{"formula": "LuFeO₃ (lutetium iron oxide)", "sg": "Cmcm", "xc": "r2SCANh", "net moment [μB per atom]": 0.00, "measured": "LuFeO3 (orthoferrite, Pnma): saturation moment per atom = 0.0108 μB (in a saturating field, weak ferromagnetic moment of canted antiferromagnet)"}
{"formula": "CsAgF₂ (cesium silver fluoride)", "sg": "I4/mcm", "xc": "DFT (r2SCAN)", "net moment [μB per atom]": 0.00}
{"formula": "SiH₄ (silane)", "sg": "P2₁/c", "xc": "DFT (r2SCAN)", "net moment [μB per atom]": 0.00}
{"formula": "RbMo3O9", "sg": "C2/m", "xc": "r2SCAN+rVV10", "net moment [μB per atom]": 0.00}